AlN(10-10), with one NH2 on each top Al and one H on each top N, reaction N-H* + SiCl4 → N-SiCl3* + HCl (first ligand exchange), 0.93 nm² cell
functional: transition-state theory on ωB97M-V//r²SCAN+rVV10
remark: r2SCAN+rVV10 missed its lab check on barriers; the products lie above the transition state; the saddle may be that of another motion
log10 of the surface reaction rate constant in s⁻¹, starting from the adsorbed state, at 400 °C: 8.3

amorphous indium-zinc oxide (2:1 In:Zn), O atom (neighbours In at 2.09 Å (which has 5 O), In at 2.13 Å (6 O), In at 2.22 Å (6 O), In at 2.23 Å (6 O)), pristine, quenched model 2, 1 eV broadening, energies calibrated against the measured ZnO peak
functional: LAK with a full core hole on r²SCAN geometries
remark: not checked against measurements; a learned potential made the glass
maximum cross-section σ_max of the 1st of 2 O K-edge absorption peaks: 1.30 Mb
absolute height of the 2nd of 2 peaks in the oxygen K-edge absorption spectrum: 0.78 Mb

diffusion of the pair of substitutional Nb and a vacancy on Ni sites along the Σ5 (310)[001] symmetric tilt grain boundary in CsCl-type NiAl
functional: DFT (PBEsol)
remark: not checked against measurements; a lower path may exist
barrier height for diffusive migration along [001]: 2.17 eV
barrier height for diffusive migration along [1-30]: 4.64 eV
excess migration barrier over bulk for the easiest direction: -0.44 eV
migration barrier in the easiest direction minus the bulk's, plus the segregation energy: -2.65 eV

reaction Si2H6* → 2 SiH3* on Si-terminated PtSi(011) (axes b < a < c) precovered with 3.8 CH2CHCH2 per nm², lateral cell area: 1.58 nm²
functional: r²SCAN+rVV10//rev-vdW-DF2
remark: not checked against measurements
reaction energy E_rxn, non-interacting separate adsorbates: -0.76 eV